First-principles data

* C2BrNO in No. 2: r2SCAN+D3(BJ) lowest optical-branch frequency at the BZ center (negative for an imaginary mode) 36.93 cm-1
* L12 Pt3Ga in No. 221: DFT-HSE06 lowest optical-branch frequency at the BZ center (negative for an imaginary mode) 100.0 cm-1
* Li3PSe3S in No. 8: DFT-r2SCAN lowest optical-branch frequency at the BZ center (negative for an imaginary mode) 64.18 cm-1
* LuAuOS in No. 67: DFT-PBEsol lowest optical-branch frequency at the BZ center (negative for an imaginary mode) 25.49 cm-1
* lead niobium oxide Pb2NbO4 in No. 139: DFT-PBEsol lowest optical-branch frequency at the BZ center (negative for an imaginary mode) -37.31 cm-1
* Al4GaN5 in Immm, -1.2% biaxial strain in the (001) plane: r2SCAN+D4 lowest optical-branch frequency at the BZ center (negative for an imaginary mode) 180.3 cm-1, relative permittivity ε_r (electronic contribution, averaged over directions) 5.054, long-wavelength index of refraction (isotropic average) 2.248
* Pd2GeSb in Pmc21: PET-OMAD-S (machine-learned potential) lowest optical-branch frequency at the BZ center (negative for an imaginary mode) 68.91 cm-1
* Mg2CdHgTe4 in P3m1, +2% biaxial strain in the (0001) plane, other dimensions held: DFT-HSE06 lowest optical-branch frequency at the BZ center (negative for an imaginary mode) 24.24 cm-1